tetragonal ZrIr₂In (space group P4/mmm, No. 123), point defect Hf_Zr, 1 out of 8; PET-OMAD-S (machine-learned potential); substitution energy: -0.1 eV
monoclinic ordered Sn₀.₅Ge₀.₅S₀.₃₇₅Se₀.₆₂₅ (space group Pm, No. 6), point defect Cl_Se (site 4 of 5), 1 out of 10; DFT (LDA) (remark: doubtful: it includes the strain energy of another functional's geometry); substitution energy: -0.2 eV
A15 V₃Pd (space group Pm-3n, No. 223), point defect Ti_V, 1 out of 24; DFT (PBEsol); substitution energy: -0.4 eV
orthorhombic TaTiMo₂Al₁₂ (space group Fmmm, No. 69), point defect Si_Al (next to 8 Al and 4 Mo), 1 out of 24; DFT (PBEsol); substitution energy: 0.4 eV
monoclinic Sr₂ZnNSb (space group P2₁/m, No. 11), point defect In_Zn, 1 out of 8; DFT (r2SCAN); substitution energy: 1.3 eV
Cd4SSe3 (space group Pmn21), As substituting for Se (site 1 of 2), 1 in 12; DFT (PBEsol); substitution energy: 2.1 eV
monoclinic CaPdSi (space group P2₁/c, No. 14), point defect Co_Pd, 1 out of 8; DFT (r2SCAN); substitution energy: 1.4 eV
rhombohedral Sc₃InO (space group R-3m, No. 166), point defect N_O, 1 out of 7; DFT (PBEsol); substitution energy: 1.7 eV
zincite (ZnO), point defect As_Zn, 1 out of 24; hybrid DFT (HSE06) (remark: doubtful: it includes the strain energy of another functional's geometry); substitution energy: 3.7 eV
tetragonal La₅SiTe₄ (space group I4/m, No. 87), point defect Y_La (next to 2 Si and 4 Te), 1 out of 20; hybrid DFT (HSE06) (remark: doubtful: it includes the strain energy of another functional's geometry); substitution energy: 0.5 eV
3R-MoS₂, point defect I_S (site 2 of 2), 1 out of 32; r2SCAN+D3(BJ)-ATM; substitution energy: 2.3 eV
monoclinic Ca₅VO₆ (space group C2/m, No. 12), point defect N_O (site 1 of 2), 1 out of 24; DFT (r2SCAN) (remark: not the ground state); substitution energy: 3.9 eV
TiMo5IrAg (space group Pmm2), Cd substituting for Ag, 1 in 4; TM (remark: doubtful: it includes the strain energy of another functional's geometry); substitution energy: -0.1 eV
monoclinic ordered Zr₀.₅Ti₀.₅Te₂ (space group P2/m, No. 10), point defect Co_Ti, 1 out of 4; rVV10; substitution energy: 2.3 eV
trigonal Sn₅Ge₇ (space group P3, No. 143), point defect In_Ge (next to 4 Sn), 1 out of 21; DFT (r2SCAN); substitution energy: 0.5 eV
TiMo3Se6Te2 (space group Imm2), As substituting for Se (next to 3 Mo), 1 in 12; rVV10; substitution energy: 1.3 eV
monoclinic ordered CaIrGa₀.₅Al₀.₅ (space group C2/c, No. 15), point defect Ag_Ir, 1 out of 8; optB88-vdW (remark: doubtful: it includes the strain energy of another functional's geometry); substitution energy: 1.0 eV
orthorhombic Pd₅In₂Ge (space group Pbam, No. 55), point defect Si_In, 1 out of 8; r2SCAN+SOC (remark: doubtful: it includes the strain energy of another functional's geometry); substitution energy: 0.1 eV
La2Au (space group Pnma), Cu substituting for Au, 1 in 8; hybrid DFT (HSE06) (remark: doubtful: it includes the strain energy of another functional's geometry); substitution energy: 1.5 eV
ZrTi2Al5 (space group I4/mmm), Si substituting for Al (next to 8 Al and 4 Zr), 1 in 25; MACE-MPA-0 (machine-learned potential); substitution energy: 0.2 eV
cubic ZnSn₂ (space group Fm-3m, No. 225), point defect Li_Zn, 1 out of 8; DFT (r2SCAN) (remark: doubtful); substitution energy: -0.8 eV
orthorhombic Ba₂TiSnO₆ (space group Amm2, No. 38), point defect La_Ba, 1 out of 6; DFT (r2SCAN); substitution energy: -0.5 eV
rhombohedral CdCN₂ (space group R-3m, No. 166), point defect Al_Cd, 1 out of 8; DFT (r2SCAN) (remark: doubtful); substitution energy: -1.0 eV
orthorhombic FeAl₆ (space group Cmcm, No. 63), point defect Hf_Al (site 2 of 3), 1 out of 24; MACE-MPA-0 (machine-learned potential); substitution energy: -0.2 eV